First-principles data

Crystal; Symmetry; System; Functional; Remark; Result
Sc3In; Pm-3m; -; r2SCAN; -; "DOS within ~0.2 eV of E_F 1.851 states/eV per atom; average Fermi velocity 1.885 10⁵ m/s; arithmetic mean of the Voigt and Reuss shear moduli 33.24 GPa; modulus of elasticity (Hill average) 85.02 GPa; single-crystal elastic constant C11 94.05 GPa; single-crystal elastic constant C12 49.11 GPa"
WVTe4; Cm; -; LDA; -; DOS within ~0.2 eV of E_F 0.446 states/eV per atom
Mn4CuAl5; P4/mmm; -; TASK; -; "DOS within ~0.2 eV of E_F 0.447 states/eV per atom; spin polarization near the Fermi level -33.62 %; maximum spin magnetic moment on a single atom 3.304 μB"
NdRh3B; Pm-3m; -; PBEsol; doubtful; "DOS within ~0.2 eV of E_F 1.668 states/eV per atom; spin polarization near the Fermi level 66.99 %"
Heusler TiFe2Al; -; -; r2SCAN; doubtful: the run may have ended in a false, metastable or unconverged electronic or spin state; "DOS within ~0.2 eV of E_F 1.020 states/eV per atom; average Fermi velocity 2.786 10⁵ m/s; spin polarization near the Fermi level -55.83 %; maximum spin magnetic moment on a single atom 2.251 μB"
TiNiAl3; P3m1; cell parameters taken from TiAgAl3; PBEsol; -; DOS within ~0.2 eV of E_F 0.775 states/eV per atom
Ni5CuAl4; P4/mmm; -; HSE06; doubtful; DOS within ~0.2 eV of E_F 0.308 states/eV per atom
NbIr2; P6/mmm; -; r2SCAN; -; "DOS within ~0.2 eV of E_F 1.056 states/eV per atom; average Fermi velocity 4.892 10⁵ m/s; arithmetic mean of the Voigt and Reuss shear moduli 70.67 GPa; modulus of elasticity (Hill average) 196.3 GPa; single-crystal elastic constant C11 452.1 GPa; single-crystal elastic constant C12 357.9 GPa"
full-Heusler FeCo2Ga; -; -; SCAN; -; "DOS within ~0.2 eV of E_F 0.366 states/eV per atom; average Fermi velocity 5.104 10⁵ m/s; spin polarization near the Fermi level 6.33 %; maximum spin magnetic moment on a single atom 2.896 μB"
Mg2Sc2Ta; I4/mmm; -; HSE06; -; DOS within ~0.2 eV of E_F 0.619 states/eV per atom
Co3Mo3Pt2; Pmm2; -; PBEsol; -; "DOS within ~0.2 eV of E_F 1.002 states/eV per atom; spin polarization near the Fermi level 4.85 %; maximum spin magnetic moment on a single atom 0.776 μB"
CoPb; C2/m; -; HSE12; -; DOS within ~0.2 eV of E_F 0.347 states/eV per atom
Ti2Ta2Cr2C3; C2/m; cell parameters taken from Ti2Ta2Nb2C3; optB88-vdW; -; DOS within ~0.2 eV of E_F 0.576 states/eV per atom
TaW2Ru; Fm-3m; cell parameters taken from TaW2Ag; HSE06; -; DOS within ~0.2 eV of E_F 0.614 states/eV per atom
NaCl-type gallium telluride; -; under 2 GPa; HISS; -; "DOS within ~0.2 eV of E_F 0.352 states/eV per atom; average Fermi velocity 12.66 10⁵ m/s"
MgRhCo2C; P4/mmm; (001) biaxial strain, ε = +0.75%; PBEsol; -; "DOS within ~0.2 eV of E_F 0.660 states/eV per atom; spin polarization near the Fermi level -58.46 %; maximum spin magnetic moment on a single atom 0.520 μB; E_MCA (positive: easy axis, negative: easy plane) -0.040 meV per atom; magneto-crystalline anisotropy energy (MAE) per volume (positive values favour an easy axis) -0.562 MJ/m³; local orbital moment on the most magnetic species 0.004 μB"
Mg2Ge3; C2/m; -; LDA; -; DOS within ~0.2 eV of E_F 0.440 states/eV per atom
RuPt4NiSi4; Amm2; uniaxial strain ε = +1% along [100]; WC; -; DOS within ~0.2 eV of E_F 0.482 states/eV per atom
Hf5AlC2; P-6m2; -; rSCAN; -; DOS within ~0.2 eV of E_F 0.354 states/eV per atom
Sr2MgPd4Sb3; P-4m2; (100) biaxial strain, ε = +1.2%; r2SCAN; -; "DOS within ~0.2 eV of E_F 0.404 states/eV per atom; average in-plane stress (tensile positive) 1.732 GPa"
LaIrPb2; Cmcm; -; r2SCAN; -; DOS within ~0.2 eV of E_F 0.510 states/eV per atom
HfSTe; R-3m; under 2 GPa; r2SCAN+rVV10; -; DOS within ~0.2 eV of E_F 0.171 states/eV per atom
AgSe2Br6; P-1; under 1 GPa; rMS-RPBEl; -; DOS within ~0.2 eV of E_F 0.377 states/eV per atom
NbAg3; P4/nmm; on the lattice of HfAg3; r2SCAN; -; DOS within ~0.2 eV of E_F 0.488 states/eV per atom